First-principles data

Calculations on an H atom (neighbours Zn at 1.71 Å (which has 3 O), In at 1.99 Å (4 O), In at 2.13 Å (5 O); nearest O at 2.74 and 2.84 Å) at an O vacancy holding one H (charge +1; as H on metal; the missing O was bonded to 2 In and 2 Zn; nearest metals Zn at 1.9 Å, In at 2.1 Å, In at 2.2 Å, Zn at 2.3 Å and Zn at 3.0 Å) in amorphous indium zinc oxide with an atomic In:Zn ratio of 1:1 with LAK on r²SCAN geometries (remark: such values missed their lab check, which had only other elements; a learned potential made the glass) yield a quadrupole coupling C_Q of ²H of -0.041 MHz and a field-gradient asymmetry η of 0.85.

With harmonic transition-state theory on r²SCAN+rVV10//rev-vdW-DF2, we obtain for the reaction Rh(CH2CHCH2)(CO)2* → Rh(CH2CHCH2)(CO)* + CO* on Si-terminated MnP-type RhSi(011) (axes b < a < c) precovered with 12.6 H per nm² (1.58 nm² surface supercell) (remark: the same calculation in rev-vdW-DF2 missed its lab check on clean surfaces' barriers; the surface itself rearranges; the layer rearranges into a higher form than its reference, and a lower one may exist; no saddle was found on the path; may be too fast, as any rise to the separated fragments isn't counted) a log10 of the reaction probability per collision from the gas (300 °C, if the layer doesn't block it) of -2.9.